Formula, Symmetry, Theory, Volume [Å³/atom]
Ga₃Pd₂La₅, Cmcm, r2SCAN, 26.4
Ga₄Zr₅, P6₃/mcm, r2SCAN+rVV10, 19.3
AgZn2GaS4, I-42m, HSEsol, 20.1
Ti₅Sr₅O₁₃, P4/m, r2SCAN, 12.9
Sc₂O₂Se, P-3m1, r2SCAN, 14.3
Ti₈O₁₃, R-3, r2SCANh, 11.4
L10-ordered GaMn, -, r2SCAN+rVV10, 13.9
Ga₄MnO₈, C2/m, r2SCAN, 10.8